DFT results

- hexagonal Pb₄Bi₃ (space group P6₃/m), (101̄0) surface plane: r2SCAN+rVV10 surface energy 0.4 J/m2
- monoclinic Cs₆CdGeSb₄ (space group P2₁/m): DFT (r2SCAN) modulus of rigidity 4 GPa, Young's modulus 10 GPa
- hexagonal Ti₄SiC₃ (space group P6₃/mmc): DFT (r2SCAN) logarithmic average phonon frequency ω_log 30.2 meV, r2SCAN London penetration depth λL in the clean limit 62 nm, coherence length ξ of the defect-free superconductor calculated with the r2SCAN functional 193 nm, Fermi-surface variation of the superconducting energy gap Δ calculated with r2SCAN 84 %, λ⟨ω²⟩ (r2SCAN) 817 meV²
- tetragonal LaSmO₂Te (space group I4mm): hybrid DFT (HSE06) heat of formation -3.1 eV/atom
- ScBe6C4 (space group R-3m): DFT (r2SCAN) bulk resistivity at room temperature 12 uOhm cm
- Mg3BeS4 (space group P-43m): DFT (r2SCAN) ε_elec from r2SCAN 4.05
- Zn4Ge3Se10 (space group I-42d), wavelength: 470, thickness: 500, diameter: 20, bias: 1.2, gap: HSE06, bands: semilocal: HSE06, with r2SCAN's spin-orbit correction calculated absorber energy bandgap (Eg) in the photodiode 1.62 eV
- monoclinic Hf₅Zr₂N₂ (space group C2/m): Eliashberg theory (on r2SCAN's linear response, with PBEsol's spin-orbit correction) r2SCAN superconducting coherence length in the clean limit, including any spin-orbit correction 27 nm, product λ⟨ω²⟩ of EPC constant and mean square phonon frequency in r2SCAN, with any SOC correction 371 meV², ω_log (r2SCAN, with any SOC correction) 13.8 meV